Relaxed structures from a DFT study of these cases:
- interstitial N in Al3Sc (Pm-3m)
- interstitial N next to a vacancy of Sc in Al3Sc (Pm-3m)
- interstitial N next to a vacancy of Al in Al3Sc (Pm-3m)

They can include metastable forms and reference structures, such as a clean host or a free molecule. Learned potentials proposed many of the starting structures, and made any amorphous part.

A periodic cell (Al162NSc54), relaxed in r2SCAN:
217
Lattice="12.2612 0 12.2612 0 12.2612 12.2612 -12.2612 0 12.2612" pbc="T T T"
Al -2.017 0 2.044
N 0 0 2.044
Al 2.017 0 2.044
Al 0 2.017 2.044
Sc -4.066 0 4.087
Sc 4.066 0 4.087
Al -2.055 2.055 4.109
Al 2.055 2.055 4.109
Sc 0 4.066 4.087
Sc 0 0 4.205
Al -6.126 0 6.129
Al 6.126 0 6.129
Al -4.088 2.042 6.137
Al 4.088 2.042 6.137
Al -2.042 4.088 6.137
Al 2.042 4.088 6.137
Al 0 6.126 6.129
Al -2.061 0 6.173
Al 2.061 0 6.173
Al 0 2.061 6.173
Sc -4.094 0 8.187
Sc 0 0 8.184
Sc 4.094 0 8.187
Al -6.131 2.045 8.174
Al -2.046 2.046 8.19
Al 2.046 2.046 8.19
Al 6.131 2.045 8.174
Sc -4.089 4.089 8.178
Sc 0 4.094 8.187
Sc 4.089 4.089 8.178
Al -2.045 6.131 8.174
Al 2.045 6.131 8.174
Al -6.135 0 10.219
Al -2.045 0 10.227
Al 2.045 0 10.227
Al 6.135 0 10.219
Al -4.09 2.045 10.224
Al 0 2.045 10.227
Al 4.09 2.045 10.224
Al -6.131 4.088 10.218
Al -2.045 4.09 10.224
Al 2.045 4.09 10.224
Al 6.131 4.088 10.218
Al -4.088 6.131 10.218
Al 0 6.135 10.219
Al 4.088 6.131 10.218
Sc -8.196 0 12.262
Sc -4.095 0 12.265
Sc 0 0 12.266
Sc 4.095 0 12.265
Sc 8.196 0 12.262
Al -6.137 2.043 12.263
Al -2.045 2.045 12.266
Al 2.045 2.045 12.266
Al 6.137 2.043 12.263
Sc -8.174 4.087 12.261
Sc -4.088 4.088 12.261
Sc 0 4.095 12.265
Sc 4.088 4.088 12.261
Sc 8.174 4.087 12.261
Al -6.131 6.131 12.263
Al -2.043 6.137 12.263
Al 2.043 6.137 12.263
Al 6.131 6.131 12.263
Sc -4.087 8.174 12.261
Sc 0 8.196 12.262
Sc 4.087 8.174 12.261
Al -6.154 0 14.305
Al -2.049 0 14.305
Al 2.049 0 14.305
Al 6.154 0 14.305
Al -4.09 2.046 14.305
Al 0 2.049 14.305
Al 4.09 2.046 14.305
Al -8.186 2.056 14.305
Al 8.186 2.056 14.305
Al -10.205 4.076 14.305
Al -6.131 4.086 14.305
Al -2.046 4.09 14.305
Al 2.046 4.09 14.305
Al 6.131 4.086 14.305
Al 10.205 4.076 14.305
Al -8.176 6.131 14.305
Al -4.086 6.131 14.305
Al 4.086 6.131 14.305
Al 8.176 6.131 14.305
Al 0 6.154 14.305
Al -6.131 8.176 14.305
Al -2.056 8.186 14.305
Al 2.056 8.186 14.305
Al 6.131 8.176 14.305
Al -4.076 10.205 14.305
Al 0 10.244 14.305
Al 4.076 10.205 14.305
Sc -4.095 0 16.344
Sc 0 0 16.343
Sc 4.095 0 16.344
Al -6.137 2.043 16.347
Al -2.045 2.045 16.344
Al 2.045 2.045 16.344
Al 6.137 2.043 16.347
Sc -8.174 4.087 16.348
Sc -4.088 4.088 16.349
Sc 0 4.095 16.344
Sc 4.088 4.088 16.349
Sc 8.174 4.087 16.348
Al -10.218 6.125 16.347
Al -6.131 6.131 16.346
Al -2.043 6.137 16.347
Al 2.043 6.137 16.347
Al 6.131 6.131 16.346
Al 10.218 6.125 16.347
Sc -8.173 8.173 16.349
Sc -4.087 8.174 16.348
Sc 0 8.196 16.348
Sc 4.087 8.174 16.348
Sc 8.173 8.173 16.349
Al -6.125 10.218 16.347
Al 6.125 10.218 16.347
Al -2.055 10.206 16.371
Al 2.055 10.206 16.371
Al -2.045 0 18.382
Al 2.045 0 18.382
Al -4.09 2.045 18.386
Al 0 2.045 18.382
Al 4.09 2.045 18.386
Al -6.131 4.088 18.392
Al -2.045 4.09 18.386
Al 2.045 4.09 18.386
Al 6.131 4.088 18.392
Al -8.173 6.13 18.392
Al -4.088 6.131 18.392
Al 0 6.135 18.39
Al 4.088 6.131 18.392
Al 8.173 6.13 18.392
Al -10.216 8.171 18.386
Al -6.13 8.173 18.392
Al -2.042 8.173 18.399
Al 2.042 8.173 18.399
Al 6.13 8.173 18.392
Al 10.216 8.171 18.386
Al -8.171 10.216 18.386
Al -4.088 10.219 18.399
Al 0 10.2 18.435
Al 4.088 10.219 18.399
Al 8.171 10.216 18.386
Sc -4.094 0 20.422
Sc 0 0 20.426
Sc 4.094 0 20.422
Al -2.046 2.046 20.42
Al 2.046 2.046 20.42
Sc -4.089 4.089 20.432
Sc 0 4.094 20.422
Sc 4.089 4.089 20.432
Al -6.131 6.131 20.435
Al -2.045 6.131 20.435
Al 2.045 6.131 20.435
Al 6.131 6.131 20.435
Sc -8.173 8.173 20.432
Sc -4.089 8.173 20.439
Sc 0 8.168 20.449
Sc 4.089 8.173 20.439
Sc 8.173 8.173 20.432
Al -6.131 10.216 20.435
Al 6.131 10.216 20.435
Al -2.046 10.215 20.451
Al 2.046 10.215 20.451
Al -2.061 0 22.436
Al 2.061 0 22.436
Al 0 2.061 22.436
Al -4.088 2.042 22.472
Al 4.088 2.042 22.472
Al -2.042 4.088 22.472
Al 2.042 4.088 22.472
Al -4.088 6.13 22.479
Al 0 6.126 22.48
Al 4.088 6.13 22.479
Al -10.219 8.173 22.472
Al -6.131 8.173 22.479
Al -2.045 8.171 22.485
Al 2.045 8.171 22.485
Al 6.131 8.173 22.479
Al 10.219 8.173 22.472
Al -8.173 10.219 22.472
Al -4.09 10.216 22.485
Al 0 10.216 22.489
Al 4.09 10.216 22.485
Al 8.173 10.219 22.472
Sc 0 0 24.405
Al -2.055 2.055 24.5
Al 2.055 2.055 24.5
Sc 0 4.066 24.523
Al -2.043 6.125 24.524
Al 2.043 6.125 24.524
Sc -4.088 8.173 24.522
Sc 0 8.166 24.527
Sc 4.088 8.173 24.522
Al -10.206 10.206 24.5
Al -6.137 10.218 24.524
Al -2.045 10.216 24.527
Al 2.045 10.216 24.527
Al 6.137 10.218 24.524
Al 10.206 10.206 24.5
Al 0 6.107 26.566
Al -2.046 8.171 26.566
Al 2.046 8.171 26.566
Al -4.09 10.215 26.566
Al 0 10.212 26.566
Al 4.09 10.215 26.566
Sc 0 8.166 28.605
Al -2.045 10.216 28.605
Al 2.045 10.216 28.605
Al 0 10.216 30.643
Sc 0 8.168 32.683
Al -2.046 10.215 32.681
Al 2.046 10.215 32.681
Al 0 10.2 34.697

A periodic cell (Al162NSc53), relaxed in r2SCAN:
216
Lattice="12.2612 0 12.2612 0 12.2612 12.2612 -12.2612 0 12.2612" pbc="T T T"
Al 0 1.94 1.959
Al -2.047 0.001 6.125
Al 2.047 0.001 6.125
Al -4.084 2.042 6.132
Al 0 2.044 6.105
Al 4.084 2.042 6.132
Al -2.041 4.083 6.123
Al 2.041 4.083 6.123
Sc 0 0.004 8.163
Al -6.129 2.042 8.177
Al -2.047 2.045 8.172
Al 2.047 2.045 8.172
Al 6.129 2.042 8.177
Sc 0 4.084 8.167
Al -2.042 6.128 8.174
Al 2.042 6.128 8.174
Sc 0 8.171 8.173
Al -6.136 0.001 10.214
Al -2.045 0.005 10.216
Al 2.045 0.005 10.216
Al 6.136 0.001 10.214
Al -4.089 2.045 10.214
Al 0 2.046 10.213
Al 4.089 2.045 10.214
Al -6.139 4.083 10.22
Al -2.045 4.087 10.216
Al 2.045 4.087 10.216
Al 6.139 4.083 10.22
Al -4.087 6.128 10.219
Al 0 6.135 10.217
Al 4.087 6.128 10.219
Al -2.033 8.185 10.228
Al 2.033 8.185 10.228
Sc -4.098 0.004 12.261
Sc 0 0.007 12.261
Sc 4.098 0.004 12.261
Al -10.302 1.94 12.261
Al 10.302 1.94 12.261
Al -6.156 2.044 12.261
Al -2.049 2.046 12.261
Al 2.049 2.046 12.261
Al 6.156 2.044 12.261
Sc -4.094 4.084 12.261
Sc 0 4.09 12.261
Sc 4.094 4.084 12.261
Al -2.045 6.135 12.261
Al 2.045 6.135 12.261
Sc -4.088 8.171 12.261
Sc 0 8.174 12.261
Sc 4.088 8.171 12.261
Al -6.136 0.001 14.308
Al -2.045 0.005 14.307
Al 2.045 0.005 14.307
Al 6.136 0.001 14.308
Al -8.196 2.029 14.31
Al -4.089 2.045 14.308
Al 0 2.046 14.31
Al 4.089 2.045 14.308
Al 8.196 2.029 14.31
Al -6.139 4.083 14.302
Al -2.045 4.087 14.307
Al 2.045 4.087 14.307
Al 6.139 4.083 14.302
Al -4.087 6.128 14.304
Al 0 6.135 14.306
Al 4.087 6.128 14.304
Al -6.129 8.172 14.305
Al -2.033 8.185 14.294
Al 2.033 8.185 14.294
Al 6.129 8.172 14.305
Al 0 10.272 14.254
Al -2.034 12.228 14.295
Al 2.034 12.228 14.295
Al -10.212 2.029 16.327
Al -6.129 2.042 16.346
Al 6.129 2.042 16.346
Al 10.212 2.029 16.327
Sc -8.18 4.078 16.343
Sc -4.088 4.088 16.35
Sc 4.088 4.088 16.35
Sc 8.18 4.078 16.343
Al -6.131 6.128 16.345
Al -2.042 6.128 16.348
Al 2.042 6.128 16.348
Al 6.131 6.128 16.345
Sc -8.174 8.17 16.348
Sc -4.079 8.176 16.34
Sc 0 8.171 16.35
Sc 4.079 8.176 16.34
Sc 8.174 8.17 16.348
Al -6.131 10.212 16.349
Al -2.038 10.221 16.344
Al 2.038 10.221 16.344
Al 6.131 10.212 16.349
Sc 0 12.257 16.347
Sc 0 0.004 16.359
Al -2.047 2.045 16.35
Al 2.047 2.045 16.35
Sc 0 4.084 16.355
Sc -4.097 12.258 16.358
Sc 4.097 12.258 16.358
Al -2.047 0.001 18.397
Al 2.047 0.001 18.397
Al -4.084 2.042 18.39
Al 0 2.044 18.417
Al 4.084 2.042 18.39
Al -6.131 4.083 18.392
Al -2.041 4.083 18.4
Al 2.041 4.083 18.4
Al 6.131 4.083 18.392
Al -8.177 6.128 18.392
Al -4.084 6.128 18.392
Al 0 6.128 18.398
Al 4.084 6.128 18.392
Al 8.177 6.128 18.392
Al -10.218 8.172 18.393
Al -6.131 8.172 18.392
Al -2.044 8.172 18.391
Al 2.044 8.172 18.391
Al 6.131 8.172 18.392
Al 10.218 8.172 18.393
Al -8.174 10.212 18.391
Al -4.088 10.212 18.392
Al 0 10.217 18.386
Al 4.088 10.212 18.392
Al 8.174 10.212 18.391
Al -6.131 12.258 18.392
Al 6.131 12.258 18.392
Sc -8.173 4.088 20.434
Sc -4.081 4.078 20.441
Sc 4.081 4.078 20.441
Sc 8.173 4.088 20.434
Al -6.13 6.128 20.439
Al -2.038 6.129 20.439
Al 2.038 6.129 20.439
Al 6.13 6.128 20.439
Sc -8.182 8.176 20.443
Sc -4.087 8.17 20.435
Sc 0 8.184 20.43
Sc 4.087 8.17 20.435
Sc 8.182 8.176 20.443
Al -6.13 10.212 20.435
Al -2.045 10.22 20.434
Al 2.045 10.22 20.434
Al 6.13 10.212 20.435
Sc -8.165 12.258 20.426
Sc -4.087 12.258 20.435
Sc 4.087 12.258 20.435
Sc 8.165 12.258 20.426
Al -2.049 2.029 20.457
Al 2.049 2.029 20.457
Sc 0 4.075 20.466
Al -4.066 2.029 22.474
Al 4.066 2.029 22.474
Al -2.042 4.09 22.48
Al 2.042 4.09 22.48
Al -4.084 6.129 22.484
Al 4.084 6.129 22.484
Al 0 6.162 22.468
Al -6.132 8.172 22.479
Al -2.044 8.184 22.478
Al 2.044 8.184 22.478
Al 6.132 8.172 22.479
Al -8.179 10.221 22.484
Al -4.089 10.22 22.477
Al 0 10.227 22.477
Al 4.089 10.22 22.477
Al 8.179 10.221 22.484
Al -10.227 12.228 22.489
Al 10.227 12.228 22.489
Al 0 1.94 22.563
N 0 1.959 24.522
Sc -4.057 4.075 24.522
Sc 4.057 4.075 24.522
Sc 0 4.181 24.522
Al -6.125 6.128 24.522
Al 6.125 6.128 24.522
Al -2.054 6.162 24.522
Al 2.054 6.162 24.522
Sc -4.092 8.184 24.522
Sc 0 8.183 24.522
Sc 4.092 8.184 24.522
Al -6.136 10.217 24.522
Al -2.045 10.227 24.522
Al 2.045 10.227 24.522
Al 6.136 10.217 24.522
Al -10.269 10.272 24.522
Al 10.269 10.272 24.522
Sc -8.176 12.257 24.522
Sc 8.176 12.257 24.522
Al -2.042 4.09 26.565
Al 2.042 4.09 26.565
Al -4.084 6.129 26.561
Al 4.084 6.129 26.561
Al 0 6.162 26.576
Al -2.044 8.184 26.567
Al 2.044 8.184 26.567
Al -8.179 10.221 26.561
Al -4.089 10.22 26.568
Al 0 10.227 26.567
Al 4.089 10.22 26.568
Al 8.179 10.221 26.561
Sc 0 4.075 28.579
Al -2.038 6.129 28.606
Al 2.038 6.129 28.606
Sc 0 8.184 28.614
Al -2.045 10.22 28.611
Al 2.045 10.22 28.611
Sc -4.087 12.258 28.61
Sc 4.087 12.258 28.61
Al 0 6.128 30.647
Al 0 10.217 30.659
Al -2.038 10.221 32.701
Al 2.038 10.221 32.701
Sc 0 12.257 32.698
Al 0 10.272 34.791

A periodic cell (Al161NSc54), relaxed in r2SCAN:
216
Lattice="12.2612 0 12.2612 0 12.2612 12.2612 -12.2612 0 12.2612" pbc="T T T"
Sc -4.044 0.006 4.071
Sc 4.044 0.006 4.071
Al -2.037 2.07 4.117
Al 2.037 2.07 4.117
Sc 0 4.087 4.097
Al -6.121 0.003 6.123
Al 6.121 0.003 6.123
Al -4.076 2.043 6.129
Al 4.076 2.043 6.129
Al 0 2.06 6.137
Al -2.045 4.094 6.137
Al 2.045 4.094 6.137
Al 0 6.133 6.133
Sc -4.095 0.001 8.187
Sc 0 0.003 8.172
Sc 4.095 0.001 8.187
Al -6.131 2.045 8.174
Al -2.047 2.045 8.184
Al 2.047 2.045 8.184
Al 6.131 2.045 8.174
Sc -4.09 4.086 8.178
Sc 0 4.09 8.179
Sc 4.09 4.086 8.178
Al -6.141 0.003 10.225
Al -2.045 0 10.226
Al 2.045 0 10.226
Al 6.141 0.003 10.225
Al -4.088 2.044 10.224
Al 0 2.043 10.221
Al 4.088 2.044 10.224
Al -6.132 4.087 10.22
Al -2.045 4.088 10.222
Al 2.045 4.088 10.222
Al 6.132 4.087 10.22
Al -4.088 6.13 10.216
Al 0 6.13 10.216
Al 4.088 6.13 10.216
Sc -8.218 0.006 12.277
Sc -4.096 -0.001 12.267
Sc 0 0 12.266
Sc 4.096 -0.001 12.267
Sc 8.218 0.006 12.277
Al -6.138 2.043 12.266
Al -2.045 2.044 12.265
Al 2.045 2.044 12.265
Al 6.138 2.043 12.266
Sc -8.169 4.092 12.262
Sc -4.087 4.088 12.26
Sc 0 4.093 12.264
Sc 4.087 4.088 12.26
Sc 8.169 4.092 12.262
Al -6.131 6.13 12.262
Al -2.045 6.132 12.262
Al 2.045 6.132 12.262
Al 6.131 6.13 12.262
Sc -4.09 8.169 12.261
Sc 0 8.181 12.252
Sc 4.09 8.169 12.261
Al -6.162 0 14.305
Al -2.049 0 14.305
Al 2.049 0 14.305
Al 6.162 0 14.305
Al -10.342 0.138 14.305
Al 10.342 0.138 14.305
Al -4.092 2.046 14.305
Al 0 2.048 14.305
Al 4.092 2.046 14.305
Al -8.169 2.07 14.305
Al 8.169 2.07 14.305
Al -10.232 4.03 14.305
Al 10.232 4.03 14.305
Al -6.125 4.088 14.305
Al -2.046 4.087 14.305
Al 2.046 4.087 14.305
Al 6.125 4.088 14.305
Al -4.086 6.127 14.305
Al 0 6.148 14.305
Al 4.086 6.127 14.305
Al -2.054 8.185 14.305
Al 2.054 8.185 14.305
Al -4.04 10.212 14.305
Al 0 10.168 14.305
Al 4.04 10.212 14.305
N 0 12.091 14.305
Sc -4.096 -0.001 16.342
Sc 0 0 16.343
Sc 4.096 -0.001 16.342
Al -6.138 2.043 16.344
Al -2.045 2.044 16.344
Al 2.045 2.044 16.344
Al 6.138 2.043 16.344
Sc -8.169 4.092 16.348
Sc -4.087 4.088 16.349
Sc 0 4.093 16.345
Sc 4.087 4.088 16.349
Sc 8.169 4.092 16.348
Al -10.217 6.124 16.344
Al -6.131 6.13 16.348
Al -2.045 6.132 16.348
Al 2.045 6.132 16.348
Al 6.131 6.13 16.348
Al 10.217 6.124 16.344
Sc -8.171 8.175 16.347
Sc -4.09 8.169 16.349
Sc 4.09 8.169 16.349
Sc 8.171 8.175 16.347
Al -6.117 10.222 16.343
Al 6.117 10.222 16.343
Sc 0 8.181 16.358
Al -2.057 10.193 16.38
Al 2.057 10.193 16.38
Sc 0 12.24 16.432
Al -2.045 0 18.384
Al 2.045 0 18.384
Al -4.088 2.044 18.385
Al 0 2.043 18.388
Al 4.088 2.044 18.385
Al -6.132 4.087 18.39
Al -2.045 4.088 18.387
Al 2.045 4.088 18.387
Al 6.132 4.087 18.39
Al -8.171 6.131 18.391
Al -4.088 6.13 18.393
Al 0 6.13 18.394
Al 4.088 6.13 18.393
Al 8.171 6.131 18.391
Al -10.216 8.172 18.386
Al -6.13 8.174 18.392
Al -2.046 8.17 18.401
Al 2.046 8.17 18.401
Al 6.13 8.174 18.392
Al 10.216 8.172 18.386
Al -4.088 10.222 18.395
Al 0 10.193 18.433
Al 4.088 10.222 18.395
Al -2.06 12.259 18.429
Al 2.06 12.259 18.429
Sc -4.095 0.001 20.422
Sc 0 0.003 20.437
Sc 4.095 0.001 20.422
Al -2.047 2.045 20.425
Al 2.047 2.045 20.425
Sc -4.09 4.086 20.431
Sc 0 4.09 20.43
Sc 4.09 4.086 20.431
Al -10.215 6.13 20.435
Al -6.131 6.131 20.435
Al -2.046 6.13 20.436
Al 2.046 6.13 20.436
Al 6.131 6.131 20.435
Al 10.215 6.13 20.435
Sc -8.171 8.175 20.432
Sc -4.09 8.175 20.439
Sc 0 8.167 20.447
Sc 4.09 8.175 20.439
Sc 8.171 8.175 20.432
Al -6.131 10.218 20.435
Al -2.046 10.216 20.448
Al 2.046 10.216 20.448
Al 6.131 10.218 20.435
Al -4.076 2.043 22.481
Al 4.076 2.043 22.481
Al 0 2.06 22.473
Al -2.045 4.094 22.472
Al 2.045 4.094 22.472
Al -4.09 6.131 22.479
Al 0 6.133 22.476
Al 4.09 6.131 22.479
Al -10.215 8.17 22.47
Al -6.132 8.174 22.479
Al -2.045 8.172 22.485
Al 2.045 8.172 22.485
Al 6.132 8.174 22.479
Al 10.215 8.17 22.47
Al -8.173 10.222 22.475
Al -4.092 10.218 22.486
Al 0 10.217 22.488
Al 4.092 10.218 22.486
Al 8.173 10.222 22.475
Al -2.037 2.07 24.492
Al 2.037 2.07 24.492
Sc 0 4.087 24.513
Al -2.045 6.124 24.527
Al 2.045 6.124 24.527
Sc -4.09 8.175 24.523
Sc 0 8.162 24.529
Sc 4.09 8.175 24.523
Al -10.204 10.193 24.49
Al -6.144 10.222 24.528
Al -2.045 10.216 24.527
Al 2.045 10.216 24.527
Al 6.144 10.222 24.528
Al 10.204 10.193 24.49
Al -4.076 6.126 26.566
Al 0 6.089 26.566
Al 4.076 6.126 26.566
Al -6.133 8.179 26.566
Al -2.046 8.172 26.566
Al 2.046 8.172 26.566
Al 6.133 8.179 26.566
Al -4.091 10.215 26.566
Al 0 10.212 26.566
Al 4.091 10.215 26.566
Sc 0 8.162 28.603
Al -2.045 10.216 28.605
Al 2.045 10.216 28.605
Al -4.092 10.218 30.646
Al 0 10.217 30.644
Al 4.092 10.218 30.646
Sc 0 8.167 32.685
Al -2.046 10.216 32.684
Al 2.046 10.216 32.684
Al 0 10.193 34.699
Al -2.06 12.259 34.703
Al 2.06 12.259 34.703
Sc 0 12.24 36.7
